DFT results

monoclinic Sc₆GeTe₅ (C2/m) / r2SCAN / shear modulus: 38 GPa / Young's modulus: 95 GPa
fcc Ba / rev-vdW-DF2 / shear modulus: 4.1 GPa / Young's modulus: 10.7 GPa [measured: Ba (A2, Im-3m): Young's modulus 12.8 GPa (298 K); Ba (Im-3m): shear modulus 4.86 GPa]
α′-Ga₂S₃ (Cc), cobalt interstitial (Coᵢ) / r2SCAN / volume that one added Co atom takes up: 8.2 Å³ / change of the cell's net moment with one Co atom added: 1.05 μB
La4AsTe3 (Cmmm) / r²SCAN+rVV10 / density: 6.43 g/cm³ / energy above competing phases: 3 meV/atom / cohesive energy: 5.31 eV/atom / states at Fermi level: 0.51 per eV per atom